When Au2 Sc1 Si2 Y1 (space group P3m1) is calculated with rev-vdW-DF2 (remark: doubtful: the average over energy may be far from the value at the Fermi level itself, and can even change the other way), the density of states within about 0.2 eV of the Fermi level is 0.402 states/eV per atom.

We ran r2SCAN on Hf1 Pd8 (space group I4/mmm) and found that its density of states within about 0.2 eV of the Fermi level is 0.870 states/eV per atom.

We ran rMS-RPBEl on Ag7 Cu2 (space group P-31m) (at 3 GPa) and found that its density of states within about 0.2 eV of the Fermi level is 0.237 states/eV per atom.

When Al1 Pt2 Ti1 (space group P4/mmm) (on the lattice of TiCu2Al) is calculated with v2-sregTM, the density of states within about 0.2 eV of the Fermi level is 0.759 states/eV per atom and the mean Fermi velocity is 3.812 10⁵ m/s.

When In5 N2 Sb3 (space group Imm2) (on the lattice of In5N2As3) is calculated with PBEsol, the density of states within about 0.2 eV of the Fermi level is 0.158 states/eV per atom.

We ran r2SCAN on Cr1 Mo1 Ta2 (space group P4/mmm) and found that its density of states within about 0.2 eV of the Fermi level is 0.879 states/eV per atom and its mean Fermi velocity is 5.315 10⁵ m/s.

When C1 Ge1 Si5 Sn1 (space group P222) (-1.5% uniaxial strain along [001]) is calculated with TASK, the density of states within about 0.2 eV of the Fermi level is 0.062 states/eV per atom.

When Au5 Li4 (space group I4/mmm) is calculated with LDA (VWN) (remark: doubtful), the density of states within about 0.2 eV of the Fermi level is 0.344 states/eV per atom.

When Se6 Ta1 Ti1 Zr1 (space group P3m1) (-1.5% biaxial strain in the (0001) plane) is calculated with r2SCAN+rVV10, the density of states within about 0.2 eV of the Fermi level is 0.356 states/eV per atom, the energy relative to the unstrained cell is 4.641 meV/atom and the mean in-plane stress, positive in tension is -2.186 GPa.

We ran r2SCAN on C1 Ga1 Nb1 Ta1 (space group Pm) and found that its density of states within about 0.2 eV of the Fermi level is 0.335 states/eV per atom.

When hcp W is calculated with r2SCAN, the density of states within about 0.2 eV of the Fermi level is 0.869 states/eV per atom, the mean Fermi velocity is 5.531 10⁵ m/s and the energy relative to the Pm-3n structure is 463.2 meV/atom.

We ran rMS-RPBEl on Al2 Hf1 O6 Sr1 (space group P-6m2) and found that its density of states within about 0.2 eV of the Fermi level is 0.120 states/eV per atom.

When Bi1 Cu1 Sn2 (space group P2$_{1}$/m) is calculated with r2SCAN, the density of states within about 0.2 eV of the Fermi level is 0.470 states/eV per atom.

We ran optB88-vdW on rocksalt HgSe (space group Fm-3m) (started as I4/mmm) and found that its density of states within about 0.2 eV of the Fermi level is 0.581 states/eV per atom, its mean Fermi velocity is 5.777 10⁵ m/s and its energy relative to the rocksalt structure is 0.00 meV/atom.

When NbB2 (space group R-3m) is calculated with PBEsol, the density of states within about 0.2 eV of the Fermi level is 0.124 states/eV per atom.

When Ag1 Cu2 Ni1 (space group P2/m) (-1% biaxial strain in the (100) plane) is calculated with LDA, the density of states within about 0.2 eV of the Fermi level is 0.511 states/eV per atom, the mean Fermi velocity is 5.112 10⁵ m/s, the energy relative to the unstrained cell is 2.581 meV/atom and the mean in-plane stress, positive in tension is -3.428 GPa.

We ran PBEsol on Mg1 Pt4 Ti2 Zn1 (space group R-3m) and found that its density of states within about 0.2 eV of the Fermi level is 0.702 states/eV per atom.

We ran PBEsol on Ag1 Cu2 F4 (space group P-42m) (at 1 GPa) and found that its density of states within about 0.2 eV of the Fermi level is 0.752 states/eV per atom, its spin polarisation near the Fermi level is -98.47 % and its largest spin moment on one atom is 0.404 μB.

When O1 Sc2 Zn1 (space group R-3m) is calculated with HSE06, the density of states within about 0.2 eV of the Fermi level is 0.435 states/eV per atom, the mean Fermi velocity is 4.988 10⁵ m/s, the shear modulus (Hill average) is 71.18 GPa, the Young's modulus (Hill average) is 174.7 GPa, the elastic constant C11 is 207.4 GPa and the elastic constant C12 is 55.34 GPa.

When U2NiHgSn2 (space group P-6m2) is calculated with PBEsol, the density of states within about 0.2 eV of the Fermi level is 1.513 states/eV per atom, the spin polarisation near the Fermi level is 34.02 % and the largest spin moment on one atom is 1.819 μB.

We ran WC on Ca1 La1 Zn1 (space group I4mm) and found that its density of states within about 0.2 eV of the Fermi level is 0.808 states/eV per atom and its mean Fermi velocity is 2.946 10⁵ m/s.

When MoCo4Al5 (space group P4/mmm) (-1% biaxial strain in the (100) plane) is calculated with r2SCAN, the density of states within about 0.2 eV of the Fermi level is 0.545 states/eV per atom, the energy relative to the unstrained cell is 2.140 meV/atom and the mean in-plane stress, positive in tension is -2.919 GPa.

We ran LDA on Co1 Pt1 Si1 (space group P6$_{3}$/mmc) and found that its density of states within about 0.2 eV of the Fermi level is 0.547 states/eV per atom.

We ran PBEsol on Ag3 Al5 (space group Cm) (-2% biaxial strain in the (001) plane) and found that its density of states within about 0.2 eV of the Fermi level is 0.255 states/eV per atom, its energy relative to the unstrained cell is 7.112 meV/atom and its mean in-plane stress, positive in tension is -3.772 GPa.